DFT results

Calculations on FeCo$_{5}$Pd$_{2}$(11-20) surface [P3m1, no. 156] (3.8 Å thick) with HSE12 (remark: doubtful: the cells may be in different spin or electronic states, so their differences needn't come from the stated change) yield a density of states within about 0.2 eV of the Fermi level of 0.106 states/eV per atom, a spin polarisation near the Fermi level of 76.03 % and a largest spin moment on one atom of 3.408 μB. Calculations on Heusler TiPd$_{2}$In(110) surface (4.5 Å thick) with HISS+SOC yield a density of states within about 0.2 eV of the Fermi level of 0.524 states/eV per atom. With AM05, we obtain for indium monobismuthide(11-20) surface [P-6m2, no. 187] (15.4 Å thick) a density of states within about 0.2 eV of the Fermi level of 0.433 states/eV per atom. Calculations on Hf$_{4}$AlP(100) surface [I422, no. 97] (6.5 Å thick) with HISS yield a density of states within about 0.2 eV of the Fermi level of 0.424 states/eV per atom. Calculations on Cs$_{2}$TaBr$_{2}$I$_{4}$(110) surface [C2/m, no. 12] (19.3 Å thick) with DFT-PBEsol yield a density of states within about 0.2 eV of the Fermi level of 1.000 states/eV per atom. Calculations on rutile tungsten(IV) oxide(101) surface (9.4 Å thick) with rev-vdW-DF2 yield a density of states within about 0.2 eV of the Fermi level of 0.183 states/eV per atom. With hybrid DFT (HSE06), we obtain for Heusler ThAu$_{2}$In(110) surface (10.0 Å thick) (remark: doubtful) a density of states within about 0.2 eV of the Fermi level of 0.443 states/eV per atom. Calculations on MgSc$_{2}$N [P6$_{3}$/mmc, no. 194] with r²SCAN+rVV10 yield a density of states within about 0.2 eV of the Fermi level of 0.927 states/eV per atom. With DFT (r2SCAN), we obtain for the (100) surface of TaMo3CN [Imm2] (4.3 Å film) a density of states within about 0.2 eV of the Fermi level of 0.598 states/eV per atom. With SG4, we obtain for a (101)-cut slab of Th$_{2}$Ge (slab thickness of about 12 Å) a density of states within about 0.2 eV of the Fermi level of 1.011 states/eV per atom. With DFT (r2SCAN), we obtain for Zr$_{2}$VTe$_{4}$ [C2/m, no. 12] a density of states within about 0.2 eV of the Fermi level of 0.452 states/eV per atom, a spin polarisation near the Fermi level of -0.58 % and a largest spin moment on one atom of 2.364 μB. Calculations on Mg$_{2}$ScSn$_{3}$(100) surface [Cmmm, no. 65] (4.5 Å thick) with DFT (LDA) (remark: doubtful) yield a density of states within about 0.2 eV of the Fermi level of 0.789 states/eV per atom. Calculations on the (0001) surface of IrCo2Al4 [R-3m] (12.9 Å film) with TM yield a density of states within about 0.2 eV of the Fermi level of 0.621 states/eV per atom. Calculations on the (110) surface of Y5Au4Al [P4/mmm] (7.5 Å film) with hybrid DFT (HSE06) (remark: doubtful) yield a density of states within about 0.2 eV of the Fermi level of 0.600 states/eV per atom. With DFT (r2SCAN), we obtain for Hf$_{2}$CuGa(110) surface [Fm-3m, no. 225] (6.9 Å thick) a density of states within about 0.2 eV of the Fermi level of 0.944 states/eV per atom. With HISS, we obtain for Rh4Co [I4/m] a density of states within about 0.2 eV of the Fermi level of 0.585 states/eV per atom, a spin polarisation near the Fermi level of -10.30 % and a largest spin moment on one atom of 2.536 μB. Calculations on Ti$_{5}$Rh$_{4}$Pt [P4/mmm, no. 123] with r²SCAN+D3(BJ) yield a density of states within about 0.2 eV of the Fermi level of 1.072 states/eV per atom. With mBEEF, we obtain for CoNi$_{2}$Al$_{2}$ [I4/mmm, no. 139] (remark: doubtful) a density of states within about 0.2 eV of the Fermi level of 0.468 states/eV per atom. With hybrid DFT (HSE06), we obtain for Mg$_{2}$La$_{3}$Pt$_{2}$AuIn(010) surface [Amm2, no. 38] (13.2 Å thick) a density of states within about 0.2 eV of the Fermi level of 0.636 states/eV per atom. Calculations on a (110) film of RuNi2Cu2Al5 (about 8 Å thick (on the ordered crystal's own axes), with In for the outermost Al) with optB88-vdW yield a density of states within about 0.2 eV of the Fermi level of 0.478 states/eV per atom. Calculations on LaNi$_{2}$SbN(100) surface [Cmcm, no. 63] (3.8 Å thick) with MGGAC yield a density of states within about 0.2 eV of the Fermi level of 0.530 states/eV per atom. With DFT-PBEsol, we obtain for the (110) surface of Mg3Sc4Ru [P4/mmm] (6.8 Å film) a density of states within about 0.2 eV of the Fermi level of 1.252 states/eV per atom. Calculations on SrMg2Ag2Sn2 [R-3m] with r²SCAN+D3(BJ) yield a density of states within about 0.2 eV of the Fermi level of 0.220 states/eV per atom. With SG4, we obtain for a (110)-cut slab of Co$_{2}$GaAl (slab thickness of about 8 Å) a density of states within about 0.2 eV of the Fermi level of 0.779 states/eV per atom.